V_O near the a-Al<sub>2</sub>O<sub>3</sub>/bixbyite-In<sub>2</sub>O<sub>3</sub>(001) interface, d = 3.1 Å from interface 2 into a-Al<sub>2</sub>O<sub>3</sub>, local coordination 3 × Al; DFT-r2SCAN (remark: one site in one model; shallow levels aren't counted; a lower structure may be missing); stable charge across the gap of bixbyite In2O3 2 e